First-principles data

Q: What does r2SCAN+U+rVV10 shifted to the HSE06 gap give for Cs₂KCoCl₆ (Immm)?
A: The index of refraction along a at a wavelength of 589 nm is 1.95, the refractive index n along [010] at λ = 589 nm is 1.89 and the refractive index nc at 589 nm is 1.90.

Task: estimate the r2SCAN+U result for NiPdF₆ (R3̄).
Answer: magnetic Curie temperature 12 K, molecular-field ordering temperature 14 K, θCW 14 K, magnon bandwidth W 6.8 meV, spin wave stiffness parameter Dsw 23 meV Å² and exchange stiffness A 0.20 pJ/m
Measurements on NiPdF6 (R-3) find a Curie temperature of 6 K and a Curie-Weiss temperature of 4 K (LiSbF6 type).

Q: What does r2SCAN+rVV10 give for MnN2Se2 (C2/m)?
A: The single-crystal elastic constant C46 is -1.8 GPa.

Q: What does r2SCAN meta-GGA give for Ca3Pd6Sn2 (Im-3m)?
A: The theoretical Eg (with SOC) is 0.00 eV.

Q: What does r2SCAN meta-GGA give for Y2Ni3RhAs4 (P-4m2) (remark: metallic, and in good metals electrons carry most of the heat)?
A: The ratio of bulk modulus to shear modulus is 3.12, the longitudinal acoustic velocity is 5.06 km/s, the transverse sound velocity is 2.40 km/s, the average speed of sound is 2.70 km/s, the Debye temperature is 317 K and the minimal lattice thermal conductivity (k_min) is 0.85 W m⁻¹ K⁻¹.

Task: estimate the r2SCAN meta-GGA result for Mn3VS6 (R3).
Answer: DOS(EF) 0.31 per eV per atom

Task: estimate the r2SCAN meta-GGA result for NbPdPt₆ (Fmmm).
Answer: ΔEf -0.39 eV per atom

Task: estimate the r2SCAN meta-GGA result for BaSr₄In₂ (R3̄m).
Answer: spectral position of the reflectivity minimum 440 nm and dip reflectance 37 %

Q: What does r2SCAN+rVV10 give for La₂AgBi₄ (P4̄m2)?
A: The lanthanum 5d density of states at the Fermi energy per eV per lanthanum atom is 0.33, the lanthanum 4f density of states at the Fermi energy per eV per lanthanum atom is 0.12, the silver 4d density of states at the Fermi energy per eV per silver atom is 0.082, the bismuth 6s density of states at the Fermi energy per eV per bismuth atom is 0.023 and the bismuth 6p density of states at the Fermi energy per eV per bismuth atom is 0.55.

Task: estimate the r2SCAN+rVV10 result for K₃La₂SmTe₆ (C2/m) (remark: 4f levels left out).
Answer: distance to the convex hull 2 meV/atom, density 4.83 g cm⁻³ and E_form (SOC) -1.706 eV per atom

Task: estimate the r2SCAN shifted to the HSE06 gap result for Ra₂AcTaO₆ (C2/m).
Answer: direct absorption onset at α = 1 μm⁻¹ 5.50 eV, theoretical absorption onset energy minus bandgap 0.49 eV, direct absorption onset at α = 10 μm⁻¹ 6.08 eV, 589 nm absorption coefficient due to k-conserving transitions 0.00 per μm and ideal solar cell efficiency for a 0.5 μm thick absorber with direct absorption only 0.0 %

Task: estimate the r2SCAN meta-GGA result for Ga₇BN₈ (Cm).
Answer: single-crystal elastic constant C11 438 GPa, single-crystal elastic constant C12 99.8 GPa, single-crystal elastic constant C13 103 GPa, single-crystal elastic constant C22 381 GPa, single-crystal elastic constant C23 135 GPa and single-crystal elastic constant C33 387 GPa

Q: What does r2SCAN+rVV10 give for YScAsTe (R3m)?
A: The Vzz(Y) is -1.58 ×10²¹ V/m², the EFG asymmetry parameter η at the Y site is 0.00, the Vzz(Sc) is 0.14 ×10²¹ V/m², the EFG asymmetry parameter η at the Sc site is 0.00, the Sc NQCC (absolute value) is 0.764 MHz and the position of the highest-frequency peak in the scandium NQR spectrum is 0.164 MHz.

Q: What does r2SCAN meta-GGA give for ThRu₂B₂ (Fddd)?
A: The ħω_p is 3.44 eV, the root mean square (RMS) electron velocity on the Fermi surface is 4.90 ×10⁵ m/s, the bulk resistivity × electron mean free path is 21.3 ×10⁻¹⁶ Ω m², the minimum plasma frequency is 2.89 eV, the highest plasma frequency ωp in any direction is 4.11 eV and the best-axis ρλ is 15.3 ×10⁻¹⁶ Ω m².

Q: What does r2SCAN meta-GGA give for Cs2RbKV2O7 (C2/m)?
A: The average atomic basin volume of cesium from Bader analysis is 33.8 Å³, the average atomic basin volume of rubidium from Bader analysis is 25.9 Å³, the average atomic basin volume of potassium from Bader analysis is 20.4 Å³, the average atomic basin volume of vanadium from Bader analysis is 7.7 Å³ and the average atomic basin volume of oxygen from Bader analysis is 18.5 Å³.

Q: What does r2SCAN meta-GGA give for Nb₂W₃Mo₂ (R3̄m)?
A: The average atomic basin volume of niobium from Bader analysis is 14.0 Å³, the average atomic basin volume of tungsten from Bader analysis is 17.9 Å³ and the average atomic basin volume of molybdenum from Bader analysis is 16.2 Å³.

Task: estimate the r2SCAN meta-GGA result for Li₅UO₆ (C2/m).
Answer: N(EF) including spin-orbit coupling 0.55 per eV per atom

Task: estimate the r2SCAN+rVV10 result for MgHfCl₆ (P3̄1c).
Answer: mean atomic volume 25.1 Å³/atom

Task: estimate the r2SCAN meta-GGA result for PuTcPH2 (Cmcm).
Answer: N(EF) including spin-orbit coupling 0.65 per eV per atom

Task: estimate the r2SCAN+rVV10 result for CsHo₂Ag₃Te₅ (Cmcm).
Answer: ΔEf -1.03 eV per atom

Q: What does r2SCAN meta-GGA give for BaMg2OsH8 (P42/mmc)?
A: The band gap pressure coefficient is 23.2 meV/GPa, the theoretical band-gap deformation potential dE_g/d ln V is -1.32 eV, the theoretical change in the smallest direct energy gap per unit volumetric strain is -1.33 eV and the bulk modulus (K) is 56.7 GPa.

Task: estimate the r2SCAN meta-GGA result for the 121Sb Mössbauer spectrum of Fe₂Sb₃Se (Pm).
Answer: average isomer shift relative to InSb -0.57 mm/s

Task: estimate the r2SCAN meta-GGA result for Mg₈Zr (I4/mmm).
Answer: interband contribution to ε2 at 0.5 eV 74, interband contribution to ε2 at 0.75 eV 62, interband contribution to ε2 at 1 eV 51, interband contribution to ε2 at 1.25 eV 52, interband contribution to ε2 at 1.5 eV 45 and interband contribution to ε2 at 2 eV 32

Q: What does r2SCAN+U give for VMoF₆ (Fm3̄m)?
A: The density is 3.41 g cm⁻³.

Q: What does r2SCAN meta-GGA give for LiCu2BP2O8(OH)2 (C2/c)?
A: The minimum hydrogen–oxygen bond distance d_min is 0.97 Å, the minimum boron–oxygen bond distance d_min is 1.47 Å, the minimum phosphorus–oxygen bond distance d_min is 1.53 Å, the minimum copper–oxygen bond distance d_min is 1.94 Å and the minimum lithium–oxygen bond distance d_min is 2.06 Å.

Task: estimate the r2SCAN+U result for Sr₂CoGe₂O₇ (P4̄2₁m).
Answer: O 2p electron count per atom (filled states) 5.1 and mean energy of the filled oxygen 2p states measured from the valence band edge -3.24 eV

Task: estimate the r2SCAN+U result for FePO₄ (ferric orthophosphate) (Pna2₁).
Answer: energy offset ΔE to the next same-spin valence band 0.00 eV

Task: estimate the r2SCAN meta-GGA result for Ra₃CdGe₂O₈ (P3̄m1).
Answer: n-type DOS effective mass 0.32 m_0, 300 K effective density of conduction-band states NC 4.6e+18 per cm³, energy offset of the second conduction band from the first 2.45 eV, hole effective mass 4.0 m_0, mh* (DOS) 15 m_0 and effective density of states for holes at T = 300 K 1.4e+21 per cm³

Q: What does r2SCAN meta-GGA give for Sc₈C₃N (R3̄m)?
A: The scandium 3d density of states at the Fermi energy per eV per scandium atom is 0.56, the carbon 2p density of states at the Fermi energy per eV per carbon atom is 0.024 and the nitrogen 2p density of states at the Fermi energy per eV per nitrogen atom is 0.010.

Task: estimate the r2SCAN meta-GGA result for half-Heusler VCoGe.
Answer: ratio of bulk modulus to shear modulus 1.94, longitudinal acoustic velocity 6.64 km/s, transverse sound velocity 3.67 km/s, average speed of sound 4.09 km/s, Debye temperature 510 K and minimal lattice thermal conductivity (k_min) 1.4 W m⁻¹ K⁻¹

Task: estimate the r2SCAN meta-GGA result for BaMg₂Hf₂O₇ (I4/mmm).
Answer: modulus of rigidity 103 GPa, Young's modulus of elasticity 254 GPa, transverse contraction ratio 0.24, density 7.16 g cm⁻³, bulk modulus (K) 160 GPa and universal anisotropy index A^U 0.12

Q: What does r2SCAN meta-GGA give for chalcopyrite magnesium silicon arsenide?
A: The single-crystal elastic constant C11 is 106 GPa, the single-crystal elastic constant C12 is 45.3 GPa, the single-crystal elastic constant C13 is 54.1 GPa, the single-crystal elastic constant C33 is 76.4 GPa, the single-crystal elastic constant C44 is 47.5 GPa and the single-crystal elastic constant C66 is 37.0 GPa.